Simulation summary

r2SCAN+rVV10 gives a Ge$_\text{Al}$ center (next to 6 Ni and 2 Ru) in RuNi$_2$Al$_3$ (No. 164) (1/18 substitution) a DOS near E$_F$ (about ±0.4 eV) of 0.492 states/eV per atom.
v2-sregTM predicts that a neutral Te vacancy (site 5 of 8) in MgCd5Hg2Te8 (Pm) (32-atom cell) has a DOS near E$_F$ (about ±0.4 eV) of 0.133 states/eV per atom.
GGA-PBEsol gives a Ta$_\text{V}$ center in YV$_4$Fe$_8$ (No. 139) (1/8 substitution) (remark: doubtful) a unit-cell parameter a of 8.344 Å, a c-axis length of 4.657 Å, a mean distance between the dopant and its 14 nearest neighbours of 2.711 Å and a per-atom volume change ΔV/V$_0$ of 1.421 %.
HISS predicts that the (100) surface of UO3 (P212121) (10.4 Å film) (remark: doubtful: it includes the strain energy of another functional's geometry) has a surface energy of 0.6 J/m2.
GGA-PBEsol gives RbLiCdS$_2$ (No. 12) an atomic volume of 25 Å3/atom.
HSE gives the ZnInAsSe(11$\bar{2}$0) surface (No. 160) (16.7 Å thick layer) a surface energy of 0.4 J/m2.
SevenNet-l3i5 (machine-learned potential) gives the In$_2$TeMoO$_8$(010) surface (No. 65) (6.9 Å thick layer) a surface energy of 0.3 J/m2.
HSE06+D3(BJ) predicts that a neutral Te$_\text{Pt}$ center (next to 3 S and 3 Se) in Pt$_3$S$_2$Se$_2$Te$_2$ (No. 156) (supercell of 36 atoms) has a DOS near E$_F$ (about ±0.4 eV) of 0.207 states/eV per atom.
PBEsol+DMFT predicts that Fe2Ge (P-62m) has a calculated bandgap of 0.0 eV.
GGA-PBEsol predicts that the MoRuAl$_4$(100) surface (No. 65) (4.5 Å thick layer) has a DOS near E$_F$ (about ±0.2 eV) of 0.889 states/eV per atom.
HSEsol gives the Sc$_4$AgZn(110) surface (No. 123) (6.9 Å thick layer) a DOS near E$_F$ (about ±0.2 eV) of 0.788 states/eV per atom.
GGA-PBEsol gives Cu$_3$AsSe$_4$ (No. 25) an atomic volume of 21 Å3/atom.
r2SCAN+rVV10 predicts that a Ti$_\text{Ru}$ center in RuTlF$_6$ (No. 148) (1/4 substitution) has a substitution energy of -6.5 eV.
GGA-PBEsol predicts that Hf$_2$Ru$_6$B (No. 225) has a DOS near E$_F$ (about ±0.4 eV) of 1.125 states/eV per atom.
HSE gives the (100) surface of La2AlSi (P21/m) (11.7 Å film) (remark: doubtful: it includes the strain energy of another functional's geometry) a surface energy of 1.2 J/m2.
r²SCAN predicts that the CrNi$_4$(001) surface (No. 87) (6.9 Å thick layer) has a DOS near E$_F$ (about ±0.2 eV) of 1.392 states/eV per atom, a spin polarization near E$_F$ of -18.54 % and a largest local spin magnetic moment μ$_{spin}$ of 3.681 μB.